First-principles data

harmonic transition-state theory on rev-vdW-DF2 run on reaction Ru(EtCp)(dmpd)* → Ru(cyclo[C(CH2CH2)CHCHCHCH])(dmpd)* + H* on Ru(10-11), dmpd: 2,4-dimethylpentadienyl (remark: this method missed its lab check on barriers) finished: log10(k_f/s⁻¹) at 200 °C = 4.5, log10(k_f/s⁻¹) at 300 °C = 5.8, log10(k_f/s⁻¹) at 400 °C = 6.8, log10 of the reverse rate constant in s⁻¹ at 300 °C, per site at unit coverages = -24.7, reactive sticking coefficient at 300 °C (log10) = 0.0
harmonic transition-state theory on r²SCAN+rVV10//rev-vdW-DF2 run on Cl-transfer step from adsorbed SiCl(CH3)2 to the Ni(111) surface, SiCl(CH3)2* → Si(CH3)2* + Cl* (remark: the same calculation in rev-vdW-DF2 missed its lab check on barriers) finished: log10(k_f/s⁻¹) at 200 °C = 12.3, log10(k_f/s⁻¹) at 300 °C = 12.4, log10(k_f/s⁻¹) at 400 °C = 12.4, log10 of the reverse rate constant in s⁻¹ at 300 °C, per site at unit coverages = 7.6
harmonic transition-state theory on rev-vdW-DF2 run on the reaction RhH(PF3)2* + H* → Rh(PF3)2* + H2* on Al/Rh-terminated RhAl(110) (remark: this method missed its lab check on barriers; a much lower path may exist; only an estimate, as no saddle converged) finished: log10 of the site-normalized forward rate constant in s⁻¹ at unit coverages, 200 °C = -5.3, log10 of the site-normalized forward rate constant in s⁻¹ at unit coverages, 300 °C = -2.3, log10 of the site-normalized forward rate constant in s⁻¹ at unit coverages, 400 °C = -0.1, log10 of the reverse rate constant in s⁻¹ at 300 °C, per site at unit coverages = -0.4
harmonic transition-state theory on rev-vdW-DF2 run on surface reaction MoCl(ads) + H(ads) → Mo(ads) + HCl(ads) on Mo(111) (remark: this method missed its lab check on barriers; freeing the products takes more than this barrier; the saddle is mainly another motion than the bond's breaking; a reactant or product has no intact minimum) finished: log10 of the site-normalized forward rate constant in s⁻¹ at unit coverages, 200 °C = -13.3, log10 of the site-normalized forward rate constant in s⁻¹ at unit coverages, 300 °C = -8.5, log10 of the site-normalized forward rate constant in s⁻¹ at unit coverages, 400 °C = -5.1
harmonic transition-state theory on optB88-vdW//rev-vdW-DF2 run on reaction AlH3F* + TaF4* → TaHF4* + AlH2F* on the Al-terminated Al3Ta(110) surface (remark: the same calculation in rev-vdW-DF2 missed its lab check on barriers; the saddle is mainly another motion than the bond's breaking) finished: log10 of the site-normalized forward rate constant in s⁻¹ at unit coverages, 200 °C = 9.8, log10 of the site-normalized forward rate constant in s⁻¹ at unit coverages, 300 °C = 10.4, log10 of the site-normalized forward rate constant in s⁻¹ at unit coverages, 400 °C = 10.8, log10 of the reverse rate constant in s⁻¹ at 300 °C, per site at unit coverages = 8.7
harmonic transition-state theory on RPBE//rev-vdW-DF2 run on the reaction HI* → H* + I* on Si-terminated HfSi(210) (axes b < c < a) (remark: the saddle is mainly another motion than the bond's breaking) finished: log10(k_f/s⁻¹) at 200 °C = 12.1, log10(k_f/s⁻¹) at 300 °C = 12.3, log10(k_f/s⁻¹) at 400 °C = 12.4, log10 of the reverse rate constant in s⁻¹ at 300 °C, per site at unit coverages = 1.8, reactive sticking coefficient at 300 °C (log10) = -0.7
harmonic transition-state theory on rev-vdW-DF2 run on reaction Mo((CH3)3CN)2(N(CH3)2)2* → Mo((CH3)3CN)(N(CH3)2)2* + (CH3)3CN* on Mo/N-terminated β-Mo2N(001) (remark: this method missed its lab check on barriers; the program warned about an electronic state) finished: log10(k_f/s⁻¹) at 200 °C = 0.0, log10(k_f/s⁻¹) at 300 °C = 2.3, log10(k_f/s⁻¹) at 400 °C = 4.0, log10 of the reverse rate constant in s⁻¹ at 300 °C, per site at unit coverages = -0.2, reactive sticking coefficient at 300 °C (log10) = 0.0
harmonic transition-state theory on RPBE//rev-vdW-DF2 run on the reaction TaNI* → TaN* + I* on N-terminated ε-TaN(10-11) finished: log10(k_f/s⁻¹) at 200 °C = 8.5, log10(k_f/s⁻¹) at 300 °C = 9.2, log10(k_f/s⁻¹) at 400 °C = 9.7, log10 of the reverse rate constant in s⁻¹ at 300 °C, per site at unit coverages = 10.2
harmonic transition-state theory on r²SCAN+rVV10//rev-vdW-DF2 run on dissociation step *Si(CH3)2 → *SiCH3 + *CH3 on the (111) facet of Ir (remark: the same calculation in rev-vdW-DF2 missed its lab check on barriers) finished: log10(k_f/s⁻¹) at 200 °C = 10.6, log10(k_f/s⁻¹) at 300 °C = 10.8, log10(k_f/s⁻¹) at 400 °C = 11.0, log10 of the reverse rate constant in s⁻¹ at 300 °C, per site at unit coverages = 6.2
harmonic transition-state theory on optB88-vdW//rev-vdW-DF2 run on the reaction (Cp)* → CHCHCHCHCH* on Al-terminated θ-CuAl2(001) (remark: the same calculation in rev-vdW-DF2 missed its lab check on barriers) finished: log10(k_f/s⁻¹) at 200 °C = -1.8, log10(k_f/s⁻¹) at 300 °C = 0.6, log10(k_f/s⁻¹) at 400 °C = 2.3, base-10 logarithm of the reverse reaction rate constant in s⁻¹ at 300 °C = 1.3
harmonic transition-state theory on optB88-vdW//rev-vdW-DF2 run on NH3 + Cl → NH2 + HCl reaction with all species adsorbed on Co/Si-terminated CoSi2(110) (remark: the same calculation in rev-vdW-DF2 missed its lab check on barriers) finished: log10 of the site-normalized forward rate constant in s⁻¹ at unit coverages, 200 °C = 0.9, log10 of the site-normalized forward rate constant in s⁻¹ at unit coverages, 300 °C = 2.9, log10 of the site-normalized forward rate constant in s⁻¹ at unit coverages, 400 °C = 4.3, log10 of the reverse rate constant in s⁻¹ at 300 °C, per site at unit coverages = 8.7
harmonic transition-state theory on RPBE//rev-vdW-DF2 run on reaction NbI5* + SiCl3* → NbI4* + SiCl3I* on the Si-terminated NbSi2(10-12) surface (remark: further bonds break past the saddle) finished: log10 of the site-normalized forward rate constant in s⁻¹ at unit coverages, 200 °C = 4.5, log10 of the site-normalized forward rate constant in s⁻¹ at unit coverages, 300 °C = 5.9, log10 of the site-normalized forward rate constant in s⁻¹ at unit coverages, 400 °C = 6.9